Zn5Pd in P-62m by HSE06 (remark: doubtful: it includes the strain energy of another functional's geometry) → E_f -0.29 eV per atom
MnGeTe3 in R-3 by rVV10 → E_f -0.07 eV per atom
Zn20Fe2Ti in Fd-3m by HSE06 → E_f 0.05 eV per atom
Mo6Nb2CN7 in P3m1 by HSE06 (remark: doubtful: it includes the strain energy of another functional's geometry) → E_f -0.57 eV per atom
V3SiC in Pnma by PET-OMAD-S (machine-learned potential) → E_f -0.67 eV per atom
orthorhombic SnCdO3 by r2SCAN → E_f -1.66 eV per atom
InPd2Mg3 in P4/mmm by r2SCAN+SOC → E_f -0.55 eV per atom
WTa3 in R-3m by HSE06 (remark: doubtful: it includes the strain energy of another functional's geometry) → E_f -0.02 eV per atom
TiPtAu7 in Imm2 by PBEsol → E_f -0.14 eV per atom
Au2AgZn in P4/mmm by r2SCAN+SOC → E_f -0.16 eV per atom
Ag5Pd2La4 in P2/m by r2SCAN → E_f -0.43 eV per atom
Ti5SbP2 in I4/mcm by LAK (remark: doubtful: it includes the strain energy of another functional's geometry) → E_f -0.95 eV per atom
Mg2HgZnSe2S2 in C2 by PBEsol → E_f -0.88 eV per atom
Nb3TaC2 in Pmn21 by PET-OMat-S (machine-learned potential) → E_f -0.54 eV per atom
Cd4Mg2S4TeSe in Cm by LDA (remark: doubtful: it includes the strain energy of another functional's geometry) → E_f -0.82 eV per atom
Sb3Se4 in R-3m, sheet, 1 monolayer by r2SCAN+D3(BJ) → E_f -0.13 eV per atom